DFT results

| compound | theory | closest atomic contact across the interface [Å] | interface dipole potential step ΔV [eV] |
|---|---|---|---|
| P4/nmm PbBrF(001) on Fd-3m Si(100) | r2SCAN+rVV10 | 2.47 | -0.0678 |